Computed values

We ran EAM (force field) on Ta5Mo4 (I4/mmm, no. 139) (remark: without LO-TO splitting) and found that its highest-frequency Γ mode without LO–TO splitting is 220 cm-1.
We ran hybrid DFT (HSE06) on the (001) surface of CdGeO3 perovskite (Pnma) (10.5 Å film) and found that its mean nearest-neighbour (NN) spacing is 1.935 Å, its height difference between the highest and lowest nuclei in the film is 9.679 Å and its minimum atomic pair distance r_min is 1.774 Å.